| crystal | symmetry | system | method | lattice parameter a [Å] | cell length c [Å] | average bond length at the dopant site (11 nearest neighbors) [Å] | atomic volume change ΔΩ/Ω0 [%] |
|---|---|---|---|---|---|---|---|
| VNiGa | P-6m2 | Pb incorporated on the Ga sublattice (Pb_Ga), 1/12 substitution | GGA-PBEsol | 4.081 | 2.647 | 2.698 | 2.372 |